Computed values

According to HSE06 ΔSCF on r²SCAN geometries, antisite P on the In sublattice complexed with a Sn atom occupying an In lattice site (P_In–Sn_In) in ZB indium(III) phosphide (charge +1, atom: Sn with 4 P at 2.49 to 2.54 Å, part of the defect) (remark: such values missed their lab check, which had only other elements; one k-point can split like atoms by about 0.3 eV) has a core-level Sn 3d binding-energy shift (relative to Sn on In's site at charge +1) of -0.28 eV.
According to r²SCAN ΔSCF, a Na atom occupying a Sn lattice site complexed with H at an interstitial site (Na_Sn–Hᵢ) in α-stannous oxide (charge 0, atom: Sn with 3 O at 2.11 to 2.20 Å, 3.7 Å from the defect) (remark: such values missed their lab check, which had only other elements) has a core-level Sn 3d binding-energy shift (relative to the perfect crystal) of -0.03 eV, an initial-state part of the Sn 3d shift (relative to the perfect crystal) of 0.13 eV and a final-state (screening) part of the Sn 3d shift (relative to the perfect crystal) of -0.16 eV.